| crystal | space group | system | method | remark | result | expt. |
|---|---|---|---|---|---|---|
| PbSnSTe | Cm | (010) face, 10.7 Å thick | DFT (PBEsol) | - | valence band maximum below the vacuum level 4.42 eV | - |
| Sr3MgIn2 | - | (110) surface slab, thickness of about 9 Å, with substitution of the outermost In by Sn | HSE06 hybrid DFT | - | calculated E_g 0.00 eV | - |
| Rb2SeBr4 | I4/mmm | substitutional tellurium on the bromine site, 1 out of 16 | DFT (PBEsol) | doubtful | calculated widest gap in the density of states around E_F 1.142 eV | - |
| Hg6S2Se3Te | P-4m2 | neutral vacancy on the sulfur sublattice, 24-atom supercell | PBE0 | - | calculated widest gap in the density of states around E_F 1.407 eV; calculated energy gap between occupied and unoccupied states 1.407 eV | - |
| LiYF4 | I41/a | (001) face, 10.7 Å thick | HISS | - | calculated smallest direct gap 10.11 eV | bulk LiYF4 (I41/a): optical gap = 10.5 eV (host band transition energy) |
| MoCoRhCu | I-4m2 | - | r2SCAN-L | - | DOS near E_F (about ±0.4 eV) 0.732 states/eV per atom | - |
| Tl2PtCl5Br | I4mm | (100) face, 13.8 Å thick | DFT-LDA | - | calculated smallest direct gap 1.564 eV | - |
| ZrPd2Sb | P63/mmc | (10-10) face, 7.7 Å thick | BEEF-vdW | - | DOS near E_F (about ±0.2 eV) 0.515 states/eV per atom | - |
| Rh5Sn | C2/m | (010) surface, 7.8 Å film | vdW-DF-cx | - | work function φ 5.11 eV | - |
| Y3Rh3In2 | P63/mcm | substitutional silver on the indium site, 1 out of 8 | r2SCAN+D3(BJ) | doubtful: it includes the strain energy of another functional's geometry | substitutional energy 0.95 eV | - |
| Ag3Zn3Al | P63/m | neutral antisite aluminum on the zinc sublattice, 28-atom supercell, referenced to the pure elements | N12 | doubtful: it includes the strain energy of another functional's geometry | defect formation energy 0.15 eV | - |
| cubic PuAl3 | - | - | HSE06 hybrid DFT | not the ground state | DOS near E_F (about ±0.4 eV) 0.805 states/eV per atom; near-E_F spin polarization 61.10 %; largest atomic spin magnetic moment 4.807 Bohr magnetons | - |
| PdTl2Br2Cl4 | I4/mmm | (100) surface, 10.4 Å film | r2SCAN meta-GGA | - | mean nearest-neighbor separation 2.585 angstrom; film thickness t from the outermost nuclear positions 10.25 angstrom; minimum interatomic distance 2.316 angstrom | - |
| CaMg3 | P63/mmc | (10-11) face, 11.8 Å thick | r2SCAN meta-GGA | - | work function φ 3.52 eV | - |
| PdAl2 | Fm-3m | (110) face, 14.6 Å thick | DFT (PBEsol) | - | DOS near E_F (about ±0.2 eV) 0.406 states/eV per atom | - |
| Zr6Ni2LiCu3Al6 | P-6 | - | r2SCAN meta-GGA | - | DOS near E_F (about ±0.4 eV) 0.532 states/eV per atom; Zr3NiCu2Al3–Zr3NiLi2Al3 mixing energy (P-62m endmembers as reference) 2.999 meV per atom | - |
| Hf2ZrNbN4 | R-3m | - | HSE06 hybrid DFT | doubtful: it includes the strain energy of another functional's geometry | formation enthalpy -1.62 eV/atom | - |
| W6Ag | R-3 | - | vdW-DF-cx | - | calculated E_g 0.00 eV | - |
| Ba2In2O5 | Pmm2 | Cd substituting for In (6-fold site), 12.5% Cd | r2SCAN+D3(BJ) | doubtful | net magnetic moment of the simulation cell (spin only) 0.111 Bohr magnetons; largest atomic spin magnetic moment 0.017 Bohr magnetons | - |
| Ti2Pd2Ni2InAl | P-4m2 | substitutional iron on the palladium site, 1 out of 8 | HSE06 hybrid DFT | - | DOS near E_F (about ±0.4 eV) 0.513 states/eV per atom | - |
| Sc4PdAg3 | P4/mmm | - | r2SCAN+SOC | - | DOS near E_F (about ±0.2 eV) 0.718 states/eV per atom | - |
| ScInS3 | - | 2D sheet | BLYP | - | calculated widest gap in the density of states around E_F 1.712 eV; calculated energy gap between occupied and unoccupied states 1.712 eV | - |
| RhCuSe4 | P2/m | (100) face, 4.8 Å thick | r2SCAN meta-GGA | - | work function φ 5.61 eV | - |
| Ca2Mn2VO8 | C2 | - | r2SCAN+rVV10 | doubtful: it includes the strain energy of another functional's geometry | Ca2V3O8–Ca2Mn3O8 mixing energy (C2/m endmembers as reference) -17.05 meV per atom | - |